Computed values

* Ni$_4$Au$_2$CuAgPb$_8$ in No. 12, at a pressure of 3 GPa: r2SCAN DOS within ~0.4 eV of E$_F$ 0.512 states/eV per atom
* Zn$_4$InAlO$_7$ in No. 194, uniaxial strain ε = -2.4% along [1$\bar{1}$00]: HSE06@PBE theoretical energy band gap 3.04 eV
* Hf$_3$SnSe$_7$Te in No. 156, +0.8% isotropic strain within the (0001) plane: rev-vdW-DF2 cell volume per atom 26.3 Å³/atom
* Al$_4$PBiSb$_2$ in No. 121: HSE06 (remark: doubtful: it includes the strain energy of another functional's geometry) formation energy from the elements -0.27 eV per atom
* CsHgCoH$_6$ in No. 149, at a pressure of 3 GPa: vdW-DF3-opt1 cell volume per atom 12.4 Å³/atom
* Ta$_6$W$_5$Nb in No. 71, -1.5% isotropic strain within the (001) plane: N12 DOS within ~0.4 eV of E$_F$ 0.869 states/eV per atom
* CaHgAs in No. 12: SevenNet-l3i5+D3(BJ) (machine-learned potential) isotropic shear modulus μ (Hill approximation) 13.60 GPa, Young's modulus (Voigt–Reuss–Hill average) 37.18 GPa, ν$_H$ 0.367, v$_L$ (polycrystal) 3.047 km/s, isotropic aggregate V$_S$ 1.396 km/s, Debye temperature (elastic) 160.1 K
* BaCa$_2$CuSi$_2$O$_8$ in No. 164: MGGAC net spin moment 0.07 Bohr magnetons per atom